Calculated properties

| Crystal | System | Method | Remark | Site-averaged initial-state O 1s CLBE shift relative to the same sites without the defect [eV] |
|---|---|---|---|---|
| underdense amorphous InGaZnO4 of density 5.53 g/cm³ | 12 O atoms (those within 4 Å of the defect) at an O vacancy (charge 0; the missing O was bonded to 2 In and 2 Zn; nearest metals In at 1.6 Å, In at 1.9 Å, Zn at 2.4 Å, Zn at 3.1 Å and Ga at 3.6 Å) | r2SCAN | not checked against measurements; a learned potential made the glass | -0.01 |